Simulation summary

The model's 12 In atoms bonded to five O in the amorphous InGaZnO4 in a stack of non-crystalline Al₂O₃ layer over a non-crystalline InGaZnO₄ underlayer was studied in PBEsol on HSE06 geometries (remark: atoms' shifts narrowly missed their lab check; one small model of the interface), where its mean initial-state In 3d binding-energy shift (relative to the mean line inside the amorphous InGaZnO4) equals 0.02 eV, its lowest initial-state In 3d binding-energy shift (relative to the mean line inside the amorphous InGaZnO4) equals -0.53 eV and its highest initial-state In 3d binding-energy shift (relative to the mean line inside the amorphous InGaZnO4) equals 0.55 eV.

The reaction O-H* + RuO4 → O-RuO3(OH)* at a full inhibitor layer of (dimethylamino)trimethylsilane (bound by SiMe3(NMe2) + H* → SiC3H9* + C2H7N; 2.8 per nm²) on amorphous SiO₂ with 4.1×10¹⁴ OH/cm² (A = 1.45 nm² per cell) was studied in rev-vdW-DF2//r2SCAN+rVV10 (remark: not checked against measurements; one patch of a glass that a learned potential made; the slab has a lower form), where its transition-state energy (relative to the separated reactants) equals 1.67 eV, its activation barrier (from the adsorbed state) equals 1.86 eV, its shift of the transition-state energy by the inhibitor (inhibited less uninhibited surface, each at its best site) equals 0.96 eV and its reaction energy (from the separated reactants to the adsorbed products) equals 1.49 eV.

Within RPBE//rev-vdW-DF2, the reaction MoOBr* → MoO* + Br* on Mo(111) is found to have an activation barrier from the adsorbed reactant of 0.43 eV.

self-trapped holes (peroxide, charge state +2) in amorphous Ga-Zn-O (Ga:Zn = 1:2) (within a few angstroms of one oxygen site at the valence band top, originally bonded to gallium at 1.82 Å and zinc at 1.90 and 1.92 Å, Fermi level at the conduction band bottom, relative to the film without the defect) was studied in HSE06 (remark: a learned potential made the glass; not checked against measurements, and a related check on crystals missed; one site in one model), where its formation energy (charge +2) equals 3.82 eV.

the gas-phase dissociative ionization e⁻ + TaMe4 → TaMe3⁺ + CH3 + 2 e⁻ was studied in PBE0-D3(BJ)//ωB97X-D3(BJ) (remark: not checked against measurements; a structure keeps a stray imaginary mode), where its thermochemical threshold energy at 0 K equals 9.12 eV.

The (Hᵢ + Hᵢ) complex in 4H-SiC (4H polytype, charge 0, C3v symmetry, local vibrational mode: the highest of 3, mainly a stretch of H-H) was studied in r2SCAN, where its anharmonic fundamental wavenumber (along this mode alone) equals 3807 cm-1, its anharmonic first-overtone wavenumber equals 7339 cm-1, its anharmonic fundamental wavenumber (with D in place of both H) equals 2751 cm-1, its anharmonic H/D wavenumber ratio equals 1.384 and its anharmonic change of the wavenumber (from the harmonic one) equals -6.7 %.

Within r2SCAN, a Ga atom (bonded to 4 O; 3.73 Å from the defect) at interstitial H (charge +1; as a hydroxyl; nearest metals In at 2.6 Å, In at 2.7 Å, Ga at 3.0 Å, Ga at 3.0 Å and Zn at 3.4 Å) in InGaZnO₄ (amorphous) (remark: such values missed their lab check; a learned potential made the glass) is found to have a quadrupole coupling C_Q of ⁷¹Ga of 20.2 MHz and a field-gradient asymmetry η of 0.25.

The reaction Mg(C5H5)2(g) + H* → MgC5H5* + C5H6(g) (exchange with a surface group; the molecule's C atom bonds to the surface group's H atom, and the rest of the molecule stays on the surface) at a surface In atom on H-covered InN(0001) (H on three top atoms in four, 1.30 nm² cell) was studied in r2SCAN+rVV10 (remark: not checked against measurements), where its activation barrier (from an intermediate) equals 1.27 eV, its transition-state energy (relative to the separated reactants) equals 0.09 eV, its reverse barrier (from an intermediate) equals 0.79 eV and its overall barrier (largest rise from any state to a later one, desorption included) equals 1.27 eV.

CH₃CCH₂* decomposition to CH₃CCH* + H* on the Si termination of C49-TiSi₂(021) in the a < c < b cell setting was studied in RPBE//rev-vdW-DF2 (remark: not checked against measurements), where its reaction energy (each species adsorbed separately) equals -0.02 eV.

The point defect S_O in m-HfO₂ (3-fold Hf-coordinated O site, mean distance 2.08 Å, total magnetic moment 0 μB for q = +6 and 1 μB for q = +5, metastable configuration for q = +6) was studied in HISS (remark: it has rearranged away from the named sites; the same atoms are lower as another defect; one charge is never the lowest (negative U); an unsure charge correction; one vibration describes it poorly; such values missed their lab check), where its Huang Rhys factor (charge +6, from the geometry of charge +5) equals 67, its effective phonon energy (charge +6, along the +6/+5 configuration coordinate) equals 37 meV, its Huang Rhys factor (charge +5, from the geometry of charge +6) equals 74 and its effective phonon energy (charge +5, along the +6/+5 configuration coordinate) equals 36 meV.

An ordered monolayer of the phosphonic acid C4H11O3P (R-PO(OH)2 → RPO3H* + H*, R = butyl, H* on a surface anion) on bare wurtzite ZnO(10-10) (coverage 3.98 molecules nm⁻², 2 per surface cell) was studied in rev-vdW-DF2 (remark: this kind of calculation missed its lab check; a proton has passed between the heads, so the equation gives their average form), where its monolayer thickness (from the uncoated surface's top atom to the molecules', not counting H) equals 6.9 Å.

The (Hᵢ + Ge_Si) complex in beta-Si₃N₄ in P6₃/m (charge 0, spin 1/2, about Cs symmetry, nucleus: N with 2 Si at 1.72 Å and 1 Ge at 1.85 Å, 1.85 Å from the atom with the most spin) was studied in HSE06 (remark: this charge is never the stable one), where its net p spin on the atom (in its PAW sphere) equals 0.098 electrons.

Zn and Si co-doped wurtzite AlN (8.33% and 8.33% of cation sites, respectively) ((0001) epitaxial film, biaxial strain of +1%, alloy modelled by one Al₄₀Zn₄Si₄N₄₈ SQS, spatially uniform P reversal passing through hexagonal BN-like layers) was studied in r2SCAN+rVV10 (remark: this method missed its lab check; real films switch at far lower fields), where its intrinsic coercive field from the path's steepest slope (forward) equals 35.5 MV/cm and its intrinsic coercive field from the path's steepest slope (backward) equals 36.0 MV/cm.

Within r2SCAN+rVV10, the reaction [C6H5N]H* + Hf(NMe2)4 → [C6H5N]Hf(NMe2)3* + HNMe2 (Hf(NMe2)4 = tetrakis(dimethylamido)hafnium) at a full inhibitor layer of aniline (bound by aniline → C6H6N* + ½ H2; 4.5 per nm²), less one molecule per cell, on bare TiN(100) (1.78 nm² cell) (remark: not checked against measurements) is found to have a reaction energy (from the separated reactants to the adsorbed products) of 0.62 eV and a reaction energy (from the separated reactants to the separated products) of 1.27 eV.

the gas-phase reaction GaH2(SMe) → GaH2 + SMe was studied in a collision-limit estimate on ωB97M-V//PBE0-D3(BJ) (remark: not checked against measurements), where its log10 of an upper bound on the high-pressure rate constant in s⁻¹ (200 °C) equals -20.0, its log10 of an upper bound on the high-pressure rate constant in s⁻¹ (300 °C) equals -13.5 and its log10 of an upper bound on the high-pressure rate constant in s⁻¹ (400 °C) equals -8.8.

Within r2SCAN+rVV10, EtOH adsorbed on Si(100)-(2×1), with one OH and one H on each dimer, and every OH on the same side of the row (molecular adsorption, coverage 0.85 nm⁻²) is found to have a shortest hydrogen bond (O-H···O, from the surface's H to the acceptor) of 1.64 Å and a largest change in O-H bond length on adsorption of 0.016 Å.

The (V_O + Si_Al) complex in sapphire (Al₂O₃) (charge -2, spin 1/2, about C1 symmetry, nucleus: O with 4 Al at 1.84 to 2.16 Å, 3.29 Å from the atom with the most spin) was studied in HSE06, where its principal ¹⁷O hyperfine value (smallest in size) equals -26.4 MHz, its principal ¹⁷O hyperfine value (middle in size) equals -26.4 MHz, its principal ¹⁷O hyperfine value (largest in size) equals -34.7 MHz and its core-polarization part of the isotropic ¹⁷O hyperfine coupling equals 1.61 MHz.

The point defect As_Ga in beta-Ga₂O₃ in C2/m (charge-state-specific ground-state geometry) was studied in r2SCAN (remark: not checked against measurements), where its lowest principal value of the elastic dipole (positive if it expands the crystal) (charge 0) equals 7.9 eV, its middle principal value of the elastic dipole (positive if it expands the crystal) (charge 0) equals 10.6 eV and its highest principal value of the elastic dipole (positive if it expands the crystal) (charge 0) equals 12.1 eV.

HfCl4 adsorbed on a full inhibitor layer of hexafluoroacetylacetone (enol) (bound by Hhfac → C5HO2F6* + ½ H2; 2.5 per nm²) on pristine Ru(0001) (1.57 nm² supercell, gas pressure 10 Pa) was studied in transition-state theory on r2SCAN+rVV10 (remark: not checked against measurements; with estimated vibrations), where its log10 of the equilibrium fractional coverage by the intact molecule, ignoring reactions (250 °C) equals -9.4.

Within r2SCAN-D4/SMD//B3LYP-D4 with no outer waters, the aqueous equilibrium [Mn(H2O)6]²⁺ + C4H4O6²⁻ ⇌ [Mn(C4H4O6)(H2O)3] + 3 H2O (ligand, in any protonation state: L-tartrate) (remark: the same calculation in ωB97M-V/SMD missed its lab check; the method's mean absolute error on like measurements is 8.8 log units) is found to have a log10 of the binding constant at 25 °C of 9.7.

Within LAK on r2SCAN geometries, an O atom (bonded to 1 In, 1 Ga and 2 Zn; 2.86 Å from the defect) at an O vacancy (charge 0; the missing O was bonded to 2 In and 2 Zn; nearest metals Zn at 1.7 Å, In at 2.0 Å, In at 2.1 Å, Zn at 2.4 Å and In at 3.2 Å) in non-crystalline In–Ga–Zn oxide with [In]:[Ga]:[Zn] = 1:1:2 (remark: such values missed their lab check; a learned potential made the glass) is found to have a quadrupole coupling C_Q of ¹⁷O of -2.87 MHz.

Within optB88-vdW//rev-vdW-DF2, the dissociation of Al(acac)Cl₂* into Al(acac)Cl* and Cl* on Al/Rh-terminated RhAl(110) (acac: acetylacetonate) (remark: the same calculation in rev-vdW-DF2 missed its lab check) is found to have an activation barrier from the adsorbed reactant of 0.43 eV and an energy of the transition state relative to the gas-phase reactant of -1.22 eV.

a N3≡Ga• dangling bond near the Si₃N₄/GaN polar-face interfaces (0.6 Å into the GaN from interface 1, the Ga face, (0001), of GaN against Si3N4, total charge 0, reaction: Ga• + H2 → Ga-H + H) was studied in HSE06 (remark: one path at one site in one model; the released atom ends up bonded, not free; not checked against measurements), where its energy of the initial state relative to the neutral dangling bond alone and H2 in the gas equals 0.74 eV, its energy of the transition state relative to the neutral dangling bond alone and H2 in the gas equals 1.39 eV, its energy of the final state relative to the neutral dangling bond alone and H2 in the gas equals -0.01 eV and its reaction energy from separated reactants to separated products equals 1.21 eV.

Mo(HI)N* on the Mo/N-terminated β-Mo₂N(001) surface was studied in rev-vdW-DF2, where its net Bader charge on the adsorbate equals -0.52 e, its work function change on adsorption (one adsorbate per 1.08 nm²) equals -0.24 eV and its highest harmonic wavenumber of the adsorbate equals 1729 cm-1.